Simulation summary

monoclinic HfO₂ (P2₁/c, monoclinic), nearest-neighbor C_O–Va_O pair, charge +1, spin 1/2, on the O site with 4 Hf at a mean 2.20 Å and the O site with 3 Hf at a mean 2.08 Å, about C1 symmetry, nucleus: Hf with 5 O at 2.04 to 2.17 Å and 1 C at 2.16 Å, 2.16 Å from the atom with the most spin by hybrid DFT (HSE06) (remark: this charge is never the stable one; the isotropic part lacks core polarization) -> isotropic hyperfine coupling constant of ¹⁷⁷Hf 20.2 MHz, dipolar ¹⁷⁷Hf hyperfine coupling constant T (A∥ = a_iso + 2T) 4.31 MHz